Simulation summary

## TaNbC2 (R-3m)
LDA results
lattice constant a: 3.130 Å
lattice constant c: 15.35 Å
density: 11.40 g/cm³
mean distance to the nearest neighbour: 2.209 Å
shortest distance from Ta to its first shell of neighbours: 2.205 Å
longest distance from Ta to its first shell of neighbours: 2.205 Å

## O₈Ru₃Ti (P2/m), (001) biaxial strain, ε = -1%
PBEsol results
density of states within about 0.4 eV of the Fermi level: 0.618 states/eV per atom
energy relative to the unstrained cell: 1.849 meV/atom
mean in-plane stress, positive in tension: -2.824 GPa